crystal	space group	functional	remark	ΔE relative to the Pm3̄ configuration [meV/atom]
TiZr6Bi	P-3	mBEEF	doubtful: it includes the strain energy of another functional's geometry	-3.602